Computed values

At the HSE06 level, orthorhombic Ag2C2N2TeS (Pmn21) (remark: doubtful: it includes the strain energy of another functional's geometry) shows an excess enthalpy over a mechanical mixture of Pnnm AgCNS and Pnnm AgCNTe of 12.71 meV atom⁻¹.